Calculated properties

* Sc4Bi2AsTe (P2/m): r2SCAN+rVV10 enthalpy of formation -1.15 eV atom⁻¹
* SrAg2GeSe4 (I222): r2SCAN+rVV10 shifted to the HSE06 gap refractive index along the a axis at 589 nm 3.11, index of refraction along b at a wavelength of 589 nm 3.11, refractive index at 589 nm for light polarized along c 2.77
* pseudowollastonite (CaSiO$_{3}$) (C2/c, #15): r2SCAN ΔE(VB1–VB2) 0.00 eV
* tetragonal ZrCrP (I4/mmm, #139): r2SCAN total magnetic moment per atom 0.00 Bohr magnetons per atom
* gallosilicate sodalite Na$_{4}$Ga$_{3}$Si$_{3}$O$_{12}$Cl: r2SCAN incompressibility 60 GPa
* tetragonal YPd$_{2}$Au$_{4}$ (I4/mmm, #139): r2SCAN average Bader charge of Y 1.92 e, average Bader charge of Pd -0.03 e, average Bader charge of Au -0.47 e
* orthorhombic CaCr$_{2}$S$_{4}$ (Imma, #74): r2SCAN incompressibility 72 GPa
* layered double perovskite La$_{2}$CuSnO$_{6}$: r2SCAN elastic constant C$_{44}$ 66.5 GPa, elastic constant C$_{55}$ 43.2 GPa, elastic constant C$_{66}$ 75.6 GPa, elastic constant C$_{15}$ 6.9 GPa, elastic constant C$_{25}$ 1.0 GPa, elastic constant C$_{35}$ 4.7 GPa
* monoclinic Tl$_{2}$ZrSe$_{3}$ (P2$_{1}$/m, #11): r2SCAN+rVV10 B/G ratio 1.91, compressional wave velocity 2.86 km/s, transverse wave speed c$_{T}$ 1.59 km/s, average elastic wave velocity v$_{m}$ 1.77 km/s, characteristic Debye temperature Θ 174 K, glass limit of κ$_{lat}$ 0.37 W/m·K
* monoclinic C$_{9}$H$_{20}$N$_{2}$O$_{4}$ (P2$_{1}$, #4): r2SCAN+rVV10 shifted to the HSE06 gap refractive index n for 589 nm light polarised almost normal to the a–b plane 1.56, index of refraction along b at a wavelength of 589 nm 1.59, index of refraction at 589 nm along a principal axis tilted 8° from a 1.60
* tetragonal Mo$_{2}$MnGaN (P4/mmm, #123): r2SCAN molybdenum 4d occupation number per atom 5.1, occupied Mo 4d band center relative to the Fermi level -2.74 eV, manganese 3d occupation number per atom 5.6, occupied Mn 3d band center relative to the Fermi level -2.90 eV, gallium 4s occupation number per atom 1.1, occupied Ga 4s band center relative to the Fermi level -7.66 eV
* tetragonal CrFe$_{2}$PtN (P4/mmm, #123): r2SCAN elastic constant C$_{11}$ 302 GPa, elastic constant C$_{12}$ 156 GPa, elastic constant C$_{13}$ 86.4 GPa, elastic constant C$_{33}$ 378 GPa, elastic constant C$_{44}$ 85.1 GPa, elastic constant C$_{66}$ 22.5 GPa
* trigonal KInSnCl$_{6}$ (P312, #149): r2SCAN+rVV10 electric field gradient V$_{zz}$ at K -0.06 ×10²¹ V/m², potassium electric field gradient (EFG) asymmetry parameter 0.00, K quadrupolar coupling constant C$_{Q}$ (absolute value) 0.088 MHz, highest-frequency K NQR line 0.044 MHz, electric field gradient V$_{zz}$ at In 0.073 ×10²¹ V/m², indium electric field gradient (EFG) asymmetry parameter 0.00
* monoclinic TlBiCl$_{4}$ (C2/c, #15): r2SCAN+rVV10 chlorine 3p occupation number per atom 5.4, occupied Cl 3p band center relative to the valence band maximum -1.84 eV
* Ru2NbAl (Fm-3m): r2SCAN reflectivity at 450 nm 58 %, reflectivity at 550 nm 54 %, reflectivity at 633 nm 53 %, reflectivity at 650 nm 53 %
* trigonal KRhZnH$_{6}$ (P312, #149): r2SCAN hydrogen 1s occupation number per atom 1.3, occupied H 1s band center relative to the valence band maximum -3.27 eV
* cubic LaScMgIn (F$\bar{4}$3m, #216): r2SCAN reflectivity at 450 nm 55 %, reflectivity at 550 nm 53 %, reflectivity at 633 nm 58 %, reflectivity at 650 nm 58 %
* orthorhombic HgS (Pmn2$_{1}$, #31): r2SCAN+rVV10 calculated E$_{gap}$ 0.82 eV [experiment: HgS (P3121): band gap = 2.0 eV (red form)]
* Ca2ZnPN (P21/m): r2SCAN + SOC spin-orbit-induced spin splitting in the valence band 0.00 meV, linear spin-splitting coefficient for holes 0.00 eV Å, magnitude of the conduction-band spin splitting 0.00 meV, conduction-band spin-splitting coefficient α 0.00 eV Å
* Li2NpTiS4 (P2/m): r2SCAN energy above the hull (EAH) 66 meV per atom, E$_{coh}$ 4.72 eV atom⁻¹, density 4.71 g/cm3, formation energy E$_{f}$ calculated with spin–orbit coupling (SOC) -1.707 eV atom⁻¹
* tetragonal SrPt$_{2}$P$_{2}$ (P4/nmm, #129): r2SCAN plasma energy ħω_p 4.21 eV, √⟨v_F²⟩ 4.18 ×10⁵ m/s, resistivity–mean free path product (ρλ) 14.0 ×10⁻¹⁶ Ω m², minimum plasma frequency 3.04 eV, maximum plasma frequency 4.69 eV, product of resistivity and electron mean free path along the most favourable axis 11.4 ×10⁻¹⁶ Ω m²
* tetragonal CeCoSi (P4/nmm, #129): r2SCAN total magnetic moment per atom 0.12 Bohr magnetons per atom
* orthorhombic La$_{2}$Ru$_{3}$Ge$_{5}$ (Ibam, #72), ruthenium-99 Mössbauer spectra: r2SCAN average Mössbauer isomer shift (IS) referenced to ruthenium metal -0.45 mm/s
* monoclinic InRuI$_{6}$ (C2, #5): r2SCAN+rVV10 shifted to the HSE06 gap calculated offset of the absorption onset above the band gap 0.03 eV, E$_{onset}$ (direct absorption, α = 10/μm) 1.48 eV, α at 589 nm (direct transitions only) 8.3 per μm, maximum theoretical PV efficiency for a 0.5-micrometer-thick absorber (direct absorption only) 32.2 %
* monoclinic CaIn$_{2}$F$_{8}$ (C2/m, #12): r2SCAN elastic constant C$_{46}$ 7.8 GPa
* monoclinic Pd$_{8}$PtTe$_{2}$ (C2/m, #12): r2SCAN tellurium 5p occupation number per atom 3.8, occupied Te 5p band center relative to the Fermi level -5.03 eV
* KTl5Br6 (C2/m): r2SCAN+rVV10 enthalpy of formation -1.10 eV atom⁻¹
* orthorhombic CuCoPtS$_{4}$ (Imma, #74): r2SCAN electron effective mass m$_{n}$* (density of states) 1.4 m₀, conduction-band effective DOS at 300 K 4.3e+19 cm^-3, gap to the next-higher conduction band 0.00 eV, hole mass 2.6 m₀, m$_{dh}$* 3.4 m₀, N$_{v}$ at 300 K 1.6e+20 cm^-3
* Na2CePuBr8 (P2/m): r2SCAN+U cerium 5d occupation number per atom 1.6, cerium 4f occupation number per atom 1.2, occupied Ce 4f band center relative to the valence band maximum -0.13 eV, plutonium 6d occupation number per atom 1.8, plutonium 5f occupation number per atom 5.2, occupied Pu 5f band center relative to the valence band maximum -0.89 eV
* monoclinic LaCu$_{2}$As$_{2}$O$_{4}$Te$_{2}$ (C2/m, #12): r2SCAN calculated band gap with SOC 0.00 eV
* orthorhombic Ba$_{2}$Pd$_{3}$As$_{5}$ (Ibam, #72): r2SCAN ρλ product along the least favorable axis 44.3 ×10⁻¹⁶ Ω m²
* trigonal Sc$_{2}$MgRh$_{3}$ (P$\bar{3}$m1, #164): r2SCAN real part of the relative permittivity at 633 nm -5.9, absorptive part ε$_{2}$ of the complex permittivity for 633 nm light 13